PBEsol+DMFT run on iron germanium sulfide (Fe2GeS4) [I-42m, no. 121] finished: maximum long-time d-shell magnetic moment in the paramagnetic phase = 3.542 μ_B, largest instantaneous d-electron local moment = 3.625 μ_B
PBEsol+DMFT run on MgAgAs-type LuNiSb finished: maximum long-time d-shell magnetic moment in the paramagnetic phase = 0.007 μ_B, largest instantaneous d-electron local moment = 0.948 μ_B
PBEsol+DMFT run on FeCo2Sn4 [I4/mmm] finished: maximum long-time d-shell magnetic moment in the paramagnetic phase = 1.005 μ_B, largest instantaneous d-electron local moment = 1.886 μ_B, quasiparticle mass renormalisation = 2.046
PBEsol+DMFT run on Mn3Co4Ru2Bi3 [Imm2, no. 44] finished: maximum long-time d-shell magnetic moment in the paramagnetic phase = 3.713 μ_B, largest instantaneous d-electron local moment = 3.829 μ_B
PBEsol+DMFT run on ZrTiFe4 [F-43m, no. 216] finished: maximum long-time d-shell magnetic moment in the paramagnetic phase = 0.944 μ_B, largest instantaneous d-electron local moment = 2.039 μ_B, quasiparticle mass renormalisation = 2.142
PBEsol+DMFT run on V2O [P-3m1] finished: maximum long-time d-shell magnetic moment in the paramagnetic phase = 0.297 μ_B, largest instantaneous d-electron local moment = 1.865 μ_B, quasiparticle mass renormalisation = 1.486
PBEsol+DMFT run on IrNiIn4 [P4/mmm, no. 123], on the lattice of IrNiSn4 finished: maximum long-time d-shell magnetic moment in the paramagnetic phase = 0.036 μ_B, largest instantaneous d-electron local moment = 0.936 μ_B, quasiparticle mass renormalisation = 1.063
PBEsol+DMFT run on Ni2Au [I4/mmm, no. 139] finished: maximum long-time d-shell magnetic moment in the paramagnetic phase = 0.405 μ_B, largest instantaneous d-electron local moment = 1.029 μ_B, quasiparticle mass renormalisation = 2.732
PBEsol+DMFT run on rhombohedral perovskite LaCuO3, +2.4% uniaxial strain along [0001] finished: maximum long-time d-shell magnetic moment in the paramagnetic phase = 0.103 μ_B, largest instantaneous d-electron local moment = 0.941 μ_B, quasiparticle mass renormalisation = 1.318
PBEsol+DMFT run on Hf2MoPd [Cmmm, no. 65] finished: maximum long-time d-shell magnetic moment in the paramagnetic phase = 0.136 μ_B, largest instantaneous d-electron local moment = 1.714 μ_B, quasiparticle mass renormalisation = 1.059
PBEsol+DMFT run on TlCdRhBr6 [P312, no. 149] finished: maximum long-time d-shell magnetic moment in the paramagnetic phase = 0.000 μ_B, largest instantaneous d-electron local moment = 1.127 μ_B
PBEsol+DMFT run on Cr4Te3Se5 [R3, no. 146] finished: maximum long-time d-shell magnetic moment in the paramagnetic phase = 3.472 μ_B, largest instantaneous d-electron local moment = 3.685 μ_B
PBEsol+DMFT run on iron diphosphide (FeP2) [Immm, no. 71] finished: maximum long-time d-shell magnetic moment in the paramagnetic phase = 0.011 μ_B, largest instantaneous d-electron local moment = 1.551 μ_B, quasiparticle mass renormalisation = 1.107
PBEsol+DMFT run on Sc2VC2 [C2/c] finished: maximum long-time d-shell magnetic moment in the paramagnetic phase = 0.112 μ_B, largest instantaneous d-electron local moment = 1.725 μ_B, quasiparticle mass renormalisation = 1.061
PBEsol+DMFT run on Nb3AlC [Pm-3m, no. 221] finished: maximum long-time d-shell magnetic moment in the paramagnetic phase = 0.213 μ_B, largest instantaneous d-electron local moment = 1.733 μ_B, quasiparticle mass renormalisation = 1.143
PBEsol+DMFT run on Sc2CoRu2Ir [C2/m, no. 12] finished: maximum long-time d-shell magnetic moment in the paramagnetic phase = 0.429 μ_B, largest instantaneous d-electron local moment = 1.536 μ_B, quasiparticle mass renormalisation = 1.336